Calculated properties

Task: estimate the DFT-HSE06 result for AuBiS2 (space group P-6m2).
Answer: calculated lowest direct bandgap 2.364 eV